The vacancy-Fe pair (VN–FeGa) in hexagonal gallium mononitride (charge +2, spin 2, about Cs symmetry, nucleus: Ga with 4 N at 1.94 to 1.96 Å, 3.2 Å from the atom with the most spin, mean of 2 alike) was studied in HSE06 (remark: the isotropic part lacks core polarization), where its smallest-magnitude principal value of the ⁶⁹Ga hyperfine tensor equals 10.9 MHz, its middle principal value of A(⁶⁹Ga) by magnitude equals 11.7 MHz and its largest-magnitude principal value of the ⁶⁹Ga hyperfine tensor equals 15.2 MHz.